Computed values

Compound, Symmetry, Case, Functional, Remark, Result
TeSe3, Im-3m, -, SevenNet-l3i5 (machine-learned potential), -, ΔH_mix from the Pm-3m end members Te and Se -13.28 meV/atom
PbBr2, R-3m, "sheet, 1 layer", rev-vdW-DF2, -, average distance from each atom to its closest neighbor 3.062 angstrom; z_max − z_min of the atomic positions 3.414 angstrom; unit-cell parameter a 4.403 angstrom
NbFeCoSi, F-43m, "(110) surface plane, 4.1 Å film", DFT (LDA), -, electronic DOS in a window of about ±0.2 eV centered on the Fermi energy 0.915 states/eV per atom; highest spin moment of any atom 0.000 μB
IrCo3Si4, R3, -, DFT (r2SCAN), -, unit-cell parameter a 6.339 angstrom; lattice constant c 7.793 angstrom
Zr2Ta3, R-3m, "(0001) surface plane, 4.9 Å film", SevenNet-0 (machine-learned potential), -, surface energy 1.7 J/m2
TaVWN3, P-6, "Nb incorporated on the Ta sublattice (Nb(Ta)), 16.7% Nb", DFT (r2SCAN), -, unit-cell parameter a 5.100 angstrom; lattice constant c 2.813 angstrom; mean dopant-site bond length (CN = 6) 2.146 angstrom; volume change per atom 0.013 %
VOBr, Pmmn, "two-dimensional crystal, 2 layers", PBE+D3(BJ), -, average distance from each atom to its closest neighbor 2.135 angstrom; z_max − z_min of the atomic positions 13.81 angstrom; average interlayer distance d 8.348 angstrom
In2GaAlS6, R3, -, DFT (PBEsol), doubtful: it includes the strain energy of another functional's geometry, ΔH_f -0.7 eV per atom